Computed values

[r2SCAN+rVV10] Si0.5Ge0.5(100)-(2×1), with one H on each dimer atom, B atom (bonded to 4 H, and to Si of the surface) of intact adsorbed BH3, coverage 0.82 per nm² (remark: one random arrangement of the alloy): shortest bond length B-H = 1.20 Å, longest bond length B-H = 1.31 Å, bond length B-Si (to the surface) = 2.23 Å, height above the adsorbate-free surface's top heavy atom = 1.6 Å